InWO4 (No. 12) / HSE / total magnetic moment per atom 0.00 μB/atom